- non-crystalline InGaZnO4, O atom (bonded to 2 In and 2 Zn at 1.94 to 2.17 Å), non-defective cell, melt-quench realization 1: r2SCAN with semicore states (remark: such values missed their lab check; a learned potential made the glass) quadrupole coupling C_Q of ¹⁷O 1.78 MHz
- amorphous In2O3, O atom (bonded to 3 In; 2.83 Å from the defect) at an O vacancy holding one H (charge -1; as H on metal; the missing O was bonded to 3 In; nearest metals In at 2.1 Å, In at 2.4 Å, In at 2.5 Å, In at 3.2 Å and In at 3.6 Å): HSE06 on r2SCAN geometries (remark: such values missed their lab check; a learned potential made the glass; it may ionize in a larger cell; metals trap two of the electrons, and in HSE06 such forms are almost never as stable as charge +1; includes a lasting rearrangement of the glass) quadrupole coupling C_Q of ¹⁷O 4.60 MHz